crystal, space group, system, theory, result
CaRh2P2, "I4/mmm, no. 139", "Au atom occupying a Rh lattice site, sublattice concentration 1/10", BEEF-vdW, electronic density of states near the Fermi level (within about 0.4 eV) 0.506 states/eV per atom
Sc3RuPt2, "P4/mmm, no. 123", "neutral Pt vacancy, simulation box of 24 atoms", DFT (r2SCAN), electronic density of states near the Fermi level (within about 0.4 eV) 0.472 states/eV per atom
YCu3Al2, "Cmcm, no. 63", -, DFT (r2SCAN), electronic density of states near the Fermi level (within about 0.4 eV) 0.387 states/eV per atom
MnFe2Co9, P4/mmm, -, DFT (PBEsol), electronic density of states near the Fermi level (within about 0.4 eV) 1.288 states/eV per atom; near-E_F spin polarization -27.62 %; G_VRH 110.0 GPa; polycrystalline Young's modulus (Hill) 284.6 GPa; elastic tensor component C11 432.9 GPa; elastic tensor component C12 80.08 GPa
ordered TiPtS1.5Se2.5, "Pm, no. 6", "neutral S vacancy (site 1 of 3), simulation box of 24 atoms", BEEF-vdW, electronic density of states near the Fermi level (within about 0.4 eV) 0.391 states/eV per atom
Lu6RuO12, R-3, -, DFT (r2SCAN), electronic density of states near the Fermi level (within about 0.4 eV) 0.418 states/eV per atom; near-E_F spin polarization 45.38 %; maximum atom-resolved spin moment 1.511 Bohr magnetons
Sc2CrPt9, P4/mmm, "neutral Pt vacancy (site 1 of 4), 24-atom cell", r²SCAN+rVV10, electronic density of states near the Fermi level (within about 0.4 eV) 0.747 states/eV per atom; near-E_F spin polarization 26.85 %; total spin magnetic moment of the cell 4.376 Bohr magnetons; maximum atom-resolved spin moment 3.174 Bohr magnetons
SnWSe4, "P2/m, no. 10", -, rVV10, electronic density of states near the Fermi level (within about 0.4 eV) 0.472 states/eV per atom
ZrNi2Si2, I4/mmm, -, r²SCAN+SOC, electronic density of states near the Fermi level (within about 0.4 eV) 0.583 states/eV per atom
A15 Nb3Te, -, "Ga atom occupying a Nb lattice site, sublattice concentration 1/24", DFT (PBEsol), electronic density of states near the Fermi level (within about 0.4 eV) 0.581 states/eV per atom
Co6Hf2ZrSi6, Fmmm, "Bi substituting for Si (site 2 of 2), 1 in 18", DFT (PBEsol), electronic density of states near the Fermi level (within about 0.4 eV) 0.600 states/eV per atom
YPtAu2, "I-4m2, no. 119", -, DFT (PBEsol), electronic density of states near the Fermi level (within about 0.4 eV) 0.314 states/eV per atom